Calculated properties

TaB<sub>2</sub> in No. 191, platinum diffusion by exchange with a vacancy, on Ta's site, paired with a vacancy of Ta | r²SCAN (remark: not checked against measurements; the ideal crystal is unstable in this method; activation energies built on it missed their lab check) | migration barrier (within the (001) plane): 5.18 eV | upper bound on the migration barrier (in all three dimensions): 7.58 eV | top of the highest hop in which the guest moves (above the lowest guest-vacancy pair): 5.18 eV
bare anatase TiO2(101), surface O atom (bonded to 2 Ti, and to Ta of the adsorbate; 0.1 Å above the adsorbate-free surface's top heavy atom) beside intact adsorbed TaCl5, coverage 0.86 per nm² | PBEsol ΔSCF on r2SCAN+rVV10 geometries (remark: its lab check passed, but had no case like this) | core-level O 1s binding energy (from the vacuum level of the adsorbate-free surface, calibrated to one measured line): 536.21 eV | core-level O 1s binding-energy shift (relative to the substrate's own line): 0.54 eV
one Ne atom on free-standing graphene with a divacancy whose 4 rim atoms each carry one H | HSE06-D3(BJ) on r2SCAN+rVV10 geometries (remark: r2SCAN+rVV10 missed its lab check on the few such cases measured; partly strain, at r2SCAN+rVV10's lattice constant) | energy relative to the free gas (at the transition state for passing through): 3.51 eV | barrier to pass through the sheet from its physisorption well: 3.54 eV
amorphous gallium-zinc oxide (5:1 Ga:Zn), O atom (bonded to 2 Ga and 1 Zn; 3.69 Å from the defect) at interstitial H (charge -1; as a hydroxyl; nearest metals Ga at 2.3 Å, Ga at 2.5 Å, Ga at 2.6 Å, Zn at 2.7 Å and Ga at 2.9 Å) | LAK on r2SCAN geometries (remark: such values missed their lab check; a learned potential made the glass; metals trap two of the electrons) | quadrupole coupling C_Q of ¹⁷O: 5.35 MHz